{"compound": "potassium hexabromohafnate", "space_group": "No. 14", "method": "r2SCAN+rVV10", "potassium electric field gradient (Vzz) [×10²¹ V/m²]": -0.49, "asymmetry parameter of the electric field gradient at K": 0.92, "magnitude of the K quadrupole coupling constant [MHz]": 0.720, "position of the highest-frequency peak in the potassium NQR spectrum [MHz]": 0.408, "hafnium electric field gradient (Vzz) [×10²¹ V/m²]": -2.03, "asymmetry parameter of the electric field gradient at Hf": 0.64}
{"compound": "AlInSr3O6", "space_group": "No. 167", "method": "r2SCAN", "strontium electric field gradient (Vzz) [×10²¹ V/m²]": 5.62, "asymmetry parameter of the electric field gradient at Sr": 0.49, "magnitude of the Sr quadrupole coupling constant [MHz]": 41.4, "position of the highest-frequency peak in the strontium NQR spectrum [MHz]": 6.77, "indium electric field gradient (Vzz) [×10²¹ V/m²]": -11.7, "asymmetry parameter of the electric field gradient at In": 0.00}